PBE+D3(BJ) predicts that ordered Cd0.5Zn0.5Te [P3m1] ((0001) in-plane biaxial strain of -0.75%) has a calculated band gap of 0.8 eV.
PBE predicts that MoW [Cmmm] (on the lattice of TiW) has a calculated band gap of 0.0 eV.
r2SCAN predicts that PtHg3Se3Te [P4/mmm] has an energy of formation of 0.0 eV/atom.
PBE gives the tungsten oxide WO3 [Pbca] (remark: doubtful) a hole mass (harmonic mean over directions) of 1.676 m_e.